When an isolated sheet of ZrHf2S6 is calculated with PBEsol (remark: doubtful), the electron band mass is 0.43 m₀.
When SrSbFeMnO6 [R3] is calculated with PBE (remark: doubtful: the gap is so narrow that the bands may be inverted), the electron band mass is 1.61 m₀.
When Sc2YLuO6 [P4/mmm] is calculated with PBEsol, the ΔE_f is -3.1 eV/atom.
When Al3NiRhCo [P4mm] (on the lattice of IrRhNiAl3) is calculated with PBEsol, the magnetic moment is 0.1 μB per atom.
We ran PW91 on NbTaN2 [Imm2] (-3% biaxial strain in the (100) plane, other dimensions held) and found that its DOS within ~0.2 eV of E_F is 0.076 states/eV per atom, its total energy per atom referenced to zero strain is 55.18 meV atom⁻¹ and its mean in-plane stress σ_∥ (positive = tensile) is -28.64 GPa.
We ran PBEsol on Ag [Fm-3m] and found that its volumetric mass density is 10.78 g/cc, its mean nearest-neighbour (NN) spacing is 2.865 Å, its a is 4.051 Å and its d_min(Ag–any atom) is 2.865 Å. In experiments on Ag (Fm-3m), the density is 10.5 g/cm³ (pure) and a = 4.09 Å (fcc).
When Ge3Si3N8 [P-6] (+1% uniaxial strain along [0001]) is calculated with HSE06@PBE, the calculated E_g^dir is 4.702 eV.
When CuIn2 [Fm-3m] is calculated with r2SCAN+D3(BJ), the DOS within ~0.2 eV of E_F is 0.318 states/eV per atom and the average Fermi velocity is 13.19 10⁵ m/s.
When Ba2TiPbO6 [P4/mmm] is calculated with MACE-MPA-0 (machine-learned potential), the ΔE_f is -2.5 eV/atom.
We ran PBE on ReVS3Se [P3m1] and found that its DOS within ~0.2 eV of E_F is 0.758 states/eV per atom.
We ran PBE on W3Mn20C6 [Fm-3m] and found that its largest atomic spin magnetic moment is 0.950 μ_B.
We ran PBEsol on Mo7VN8 [P3m1] and found that its volume per atom is 10 Å³ per atom.
We ran PBE on BaSrZr2O6 [P4/mmm] (+1.6% uniaxial strain along [100], other dimensions held) (remark: doubtful) and found that its hole conductivity effective mass (directional harmonic mean) is 1.209 m₀.
We ran PBE on NiPdPtFe [Pmmm] and found that its a is 3.673 Å, its unit-cell edge length b is 3.843 Å, its cell length c is 3.868 Å, its volumetric mass density is 12.65 g/cc, its mean nearest-neighbour (NN) spacing is 2.658 Å and its shortest bond length from Pd to its first coordination sphere is 2.658 Å.
When AlBNP [P3m1] (-2% biaxial strain in the (0001) plane) is calculated with PBE (remark: without LO-TO splitting), the highest Γ-point phonon frequency is 845 cm-1.
When NiPtFe6 [P4/mmm] is calculated with EAM (force field) (remark: doubtful: it relaxed to a cell whose proportions differ from the given one's by over 8%), the bulk elastic modulus is 193 GPa.
We ran PET-MAD-S 1.6 (machine-learned potential) on Hg3Mg3Se2Te4 [P3m1] (on the lattice of Cd3Hg3Se2Te4) and found that its second-order elastic constant C44 is 12.58 GPa, its ν_H is 0.326, its speed of sound (longitudinal, polycrystalline) is 3.116 km/s, its polycrystalline shear wave velocity is 1.584 km/s and its θ_D from elastic constants is 164.4 K.
When NbTaC2 [P-6m2] is calculated with LDA (remark: without LO-TO splitting), the highest Γ-point phonon frequency is 702 cm-1.
When Pb3S2Te [I4/mmm] is calculated with PET-OMat-S (machine-learned potential), the volume per atom is 30 Å³ per atom.
We ran B3LYP on Ge3Sc2Se3Te3 [C2/m] (remark: doubtful: the step to a band edge, which was taken from another method's bands, may not hold here) and found that its calculated E_gap is 1.3 eV.
We ran revPBE+D3 on Ga2TeSe [R3m] (+2.25% uniaxial strain along [1-100]) (remark: without LO-TO splitting) and found that its highest Γ-point phonon frequency is 289 cm-1.
We ran PBE+D3(BJ) on Bi2Sc2As3Br3 [C2/m] and found that its volume per atom is 27 Å³ per atom.
When alpha-NiS [P6_3/mmc] (+1.2% biaxial strain in the (11-20) plane) is calculated with PET-OMat-S (machine-learned potential), the frequency of the lowest Γ-point optical mode (negative values denote imaginary frequencies) is 90.63 cm-1.
We ran PBE on Cd2SSe [P3m1] (+3% biaxial strain in the (11-20) plane) and found that its frequency of the lowest Γ-point optical mode (negative values denote imaginary frequencies) is 38.70 cm-1.
When MgCu2SnS4 [I-4] (+1.5% uniaxial strain along [001]) is calculated with PBEsol, the volume per atom is 20 Å³ per atom.
When VTiO4 [I-4m2] (-1.2% biaxial strain in the (110) plane) is calculated with PET-OMat-S (machine-learned potential), the total energy per atom referenced to zero strain is 2.106 meV atom⁻¹ and the mean in-plane stress σ_∥ (positive = tensile) is -2.455 GPa.
When Al2PAs [R3m] (+0.5% biaxial strain in the (0001) plane) is calculated with PET-MAD-S 1.6 (machine-learned potential), the volume per atom is 22 Å³ per atom.
When cubic TiSrO3 [Pm-3m] is calculated with HSE06, the calculated E_gap is 3.1 eV. Experimentally, TiSrO3 (Pm-3m) has a band gap of 3.2 eV (298 K).
We ran GFN1-xTB (tight binding) on B6N3AsP2 [Cm] (+3% biaxial strain in the (001) plane) and found that its total energy per atom referenced to zero strain is 27.31 meV atom⁻¹ and its mean in-plane stress σ_∥ (positive = tensile) is 15.20 GPa.
When SnCu2Ag [Amm2] (+0.75% biaxial strain in the (100) plane) is calculated with PW91, the DOS within ~0.2 eV of E_F is 0.257 states/eV per atom.
When BiWI [P-6m2] is calculated with PBEsol, the N(E_F) is 0.939 states/eV per atom.
When TiVN2 [Pmm2] (-1% biaxial strain in the (010) plane) is calculated with r2SCAN, the DOS within ~0.2 eV of E_F is 0.727 states/eV per atom, the average Fermi velocity is 2.268 10⁵ m/s, the total energy per atom referenced to zero strain is 4.440 meV atom⁻¹ and the mean in-plane stress σ_∥ (positive = tensile) is -7.563 GPa.